Calculated properties

Crystal  Case  Theory  Remark  Result
Si dangling bond (backed by two O and one Si) with added S near the interface of SiO2 on Si(001) (model 2)  a-SiO<sub>2</sub> side of interface 1, d = 0.9 Å  TASK  one site in one model; a lower structure may be missing; the passivant also bonds to other atoms; includes a wider rearrangement of the stack; its rebonding leaves an atom further out short of a bond; the same calculation in HSE06 missed its lab check  defect level (0/-1) above E<sub>V</sub> of silicon 0.17 eV
an O vacancy with added H and OH near the interface of HfO2/SiO2 on Si(001)  0.1 Å into the amorphous SiO2 from interface 1, the upper (001) face of Si against SiO2  HISS  one site in one model; one charge is only metastable; a lower structure may be missing; the same calculation in HSE06 missed its lab check  defect level (+2/0) above E<sub>V</sub> of silicon -0.10 eV; defect level (+1/0) above E<sub>V</sub> of silicon -0.36 eV